crystal & space group & functional & theoretical energy band gap [eV] \\
\hline
Ca1 Mg1 Sn1 & No. 62 & DFT (LDA) & 0.0 \\
Ag3Al & R-3m & HSE12s & 0.0 \\